Calculated properties

We ran LAK on r2SCAN geometries on an O atom (bonded to 2 In and 1 Ga; 3.89 Å from the defect) at an O vacancy (charge +2; the missing O was bonded to 1 In, 1 Ga and 2 Zn; nearest metals Zn at 2.1 Å, In at 2.5 Å, Ga at 2.6 Å, Zn at 2.7 Å and Zn at 3.5 Å) in amorphous In-Ga-Zn oxide (In:Ga:Zn = 4:2:3) (remark: such values missed their lab check; a learned potential made the glass; includes a lasting rearrangement of the glass) and found that its quadrupole coupling C_Q of ¹⁷O is 3.61 MHz.
When an O atom (bonded to 4 In; 3.77 Å from the defect) at interstitial H (charge +1; as a hydroxyl; nearest metals Ga at 2.5 Å, Zn at 2.6 Å, In at 2.7 Å, In at 2.9 Å and In at 3.1 Å) in non-crystalline In–Ga–Zn oxide with [In]:[Ga]:[Zn] = 3:1:1 is calculated with r2SCAN meta-GGA (remark: such values missed their lab check; a learned potential made the glass), the quadrupole coupling C_Q of ¹⁷O is -2.28 MHz and the field-gradient asymmetry η is 0.49.
When an O atom (bonded to 1 Ga and 3 Zn at 1.84 to 2.14 Å) in non-crystalline InGaZnO₄ (non-defective cell, melt-quench realization 3) is calculated with LAK on r2SCAN geometries (remark: such values missed their lab check; a learned potential made the glass), the quadrupole coupling C_Q of ¹⁷O is -3.71 MHz.
When an O atom (bonded to 1 In and 2 Ga at 1.83 to 2.06 Å) in amorphous In-Ga-Zn oxide (In:Ga:Zn = 2:2:1) (defect-free, quenched sample 2) is calculated with r2SCAN with semicore states (remark: such values missed their lab check; a learned potential made the glass), the quadrupole coupling C_Q of ¹⁷O is 4.89 MHz.
When an O atom (bonded to 2 In and 2 Ga at 1.88 to 2.23 Å) in amorphous In-Ga oxide (In:Ga = 1:1) (defect-free, quenched sample 2) is calculated with LAK on r2SCAN geometries (remark: such values missed their lab check; a learned potential made the glass), the quadrupole coupling C_Q of ¹⁷O is -1.76 MHz.
We ran HSE06 on r2SCAN geometries on an O atom (bonded to 3 Ga; 2.67 Å from the defect) at an O vacancy holding one H (charge +1; as H on metal; the missing O was bonded to 3 Ga; nearest metals Ga at 1.7 Å, Ga at 1.9 Å, Ga at 2.5 Å, Ga at 3.1 Å and Ga at 3.5 Å) in non-crystalline Ga₂O₃ (remark: such values missed their lab check; a learned potential made the glass) and found that its quadrupole coupling C_Q of ¹⁷O is 4.95 MHz.
When an O atom (bonded to 2 In and 1 Ga; 2.78 Å from the defect) at interstitial H (charge +1; as a hydroxyl; nearest metals In at 2.7 Å, In at 2.8 Å, In at 2.8 Å, Ga at 3.0 Å and In at 3.2 Å) in a-InGaO (In:Ga = 3:1) is calculated with r2SCAN meta-GGA (remark: such values missed their lab check; a learned potential made the glass; includes a lasting rearrangement of the glass), the quadrupole coupling C_Q of ¹⁷O is 4.64 MHz and the field-gradient asymmetry η is 0.57.
We ran LAK on r2SCAN geometries on an O atom (bonded to 3 In and 1 Zn; 3.82 Å from the defect) at an O vacancy holding one H (charge +1; as H on metal; the missing O was bonded to 2 In and 2 Zn; nearest metals In at 2.1 Å, Zn at 2.2 Å, Zn at 2.6 Å, In at 2.6 Å and Zn at 3.3 Å) in a-InZnO (In:Zn = 2:1) (remark: such values missed their lab check; a learned potential made the glass) and found that its quadrupole coupling C_Q of ¹⁷O is 2.79 MHz.